Computed values

According to revTPSS, InGa2Al2As5 (space group Cm) has a heat of formation of -0.33 eV/atom.